DFT results

ZnAlSbTe (space group R3m, No. 160) by AMSET without the carriers' screening of phonons (r2SCAN's bands fitted to HSE06's, with spin-orbit coupling) => relative contribution of polar optical phonons to hole scattering in the pure crystal at 600 K 88 %, AMSET peak σS² along the most favorable axis divided by σS² along the least favorable axis at equal p-type doping and 600 K 1.3, maximum p-type power factor along the best axis at 600 K from AMSET 19.9 μW/(cm K²), AMSET electrical conductivity at 600 K for a hole concentration of 10¹⁹ cm⁻³ 78 S/cm, hole mobility at p = 10¹⁹ cm⁻³ and 600 K (AMSET) 48 cm² V⁻¹ s⁻¹
AgCuAl2S4 (space group I-42m) by AMSET without the carriers' screening of phonons (r2SCAN's bands fitted to HSE06's, with spin-orbit coupling) => relative contribution of polar optical phonons to hole scattering in the pure crystal at 600 K 97 %, AMSET peak σS² along the most favorable axis divided by σS² along the least favorable axis at equal p-type doping and 600 K 2.0, maximum p-type power factor along the best axis at 600 K from AMSET 11.0 μW/(cm K²), AMSET electrical conductivity at 600 K for a hole concentration of 10¹⁹ cm⁻³ 8 S/cm, hole mobility at p = 10¹⁹ cm⁻³ and 600 K (AMSET) 5 cm² V⁻¹ s⁻¹
AsS2 (space group P21, No. 4) by AMSET without the carriers' screening of phonons (r2SCAN's bands fitted to HSE06's, with spin-orbit coupling) => relative contribution of polar optical phonons to hole scattering in the pure crystal at 600 K 96 %, AMSET peak σS² along the most favorable axis divided by σS² along the least favorable axis at equal p-type doping and 600 K 6.3, maximum p-type power factor along the best axis at 600 K from AMSET 9.1 μW/(cm K²), AMSET electrical conductivity at 600 K for a hole concentration of 10¹⁹ cm⁻³ 12 S/cm, hole mobility at p = 10¹⁹ cm⁻³ and 600 K (AMSET) 7 cm² V⁻¹ s⁻¹
MgZnSi2P4 (space group I-4, No. 82) by AMSET without the carriers' screening of phonons (r2SCAN's bands fitted to HSE06's, with spin-orbit coupling) => relative contribution of polar optical phonons to hole scattering in the pure crystal at 600 K 90 %, AMSET peak σS² along the most favorable axis divided by σS² along the least favorable axis at equal p-type doping and 600 K 1.1, maximum p-type power factor along the best axis at 600 K from AMSET 27.7 μW/(cm K²), AMSET electrical conductivity at 600 K for a hole concentration of 10¹⁹ cm⁻³ 43 S/cm, hole mobility at p = 10¹⁹ cm⁻³ and 600 K (AMSET) 27 cm² V⁻¹ s⁻¹
Cu2ZnSiSe2S2 (space group C2, No. 5) by AMSET without the carriers' screening of phonons (r2SCAN's bands fitted to HSE06's, with spin-orbit coupling) => relative contribution of polar optical phonons to hole scattering in the pure crystal at 600 K 97 %, AMSET peak σS² along the most favorable axis divided by σS² along the least favorable axis at equal p-type doping and 600 K 1.4, maximum p-type power factor along the best axis at 600 K from AMSET 24.3 μW/(cm K²), AMSET electrical conductivity at 600 K for a hole concentration of 10¹⁹ cm⁻³ 17 S/cm, hole mobility at p = 10¹⁹ cm⁻³ and 600 K (AMSET) 10 cm² V⁻¹ s⁻¹
Cu2InBSe4 (space group I-4) by AMSET without the carriers' screening of phonons (r2SCAN's bands fitted to HSE06's, with spin-orbit coupling) => relative contribution of polar optical phonons to hole scattering in the pure crystal at 600 K 95 %, AMSET peak σS² along the most favorable axis divided by σS² along the least favorable axis at equal p-type doping and 600 K 1.4, maximum p-type power factor along the best axis at 600 K from AMSET 25.5 μW/(cm K²), AMSET electrical conductivity at 600 K for a hole concentration of 10¹⁹ cm⁻³ 27 S/cm, hole mobility at p = 10¹⁹ cm⁻³ and 600 K (AMSET) 17 cm² V⁻¹ s⁻¹
Sr3Al2P4 (space group C2/c, No. 15) by AMSET without the carriers' screening of phonons (r2SCAN's bands fitted to HSE06's, with spin-orbit coupling) => relative contribution of polar optical phonons to hole scattering in the pure crystal at 600 K 98 %, AMSET peak σS² along the most favorable axis divided by σS² along the least favorable axis at equal p-type doping and 600 K 6.4, maximum p-type power factor along the best axis at 600 K from AMSET 8.5 μW/(cm K²), AMSET electrical conductivity at 600 K for a hole concentration of 10¹⁹ cm⁻³ 25 S/cm, hole mobility at p = 10¹⁹ cm⁻³ and 600 K (AMSET) 15 cm² V⁻¹ s⁻¹
BiInS3 (space group P21/m, No. 11) by AMSET without the carriers' screening of phonons (r2SCAN's bands fitted to HSE06's, with spin-orbit coupling) => relative contribution of polar optical phonons to hole scattering in the pure crystal at 600 K 95 %, AMSET peak σS² along the most favorable axis divided by σS² along the least favorable axis at equal p-type doping and 600 K 2.5, maximum p-type power factor along the best axis at 600 K from AMSET 15.0 μW/(cm K²), AMSET electrical conductivity at 600 K for a hole concentration of 10¹⁹ cm⁻³ 6 S/cm, hole mobility at p = 10¹⁹ cm⁻³ and 600 K (AMSET) 4 cm² V⁻¹ s⁻¹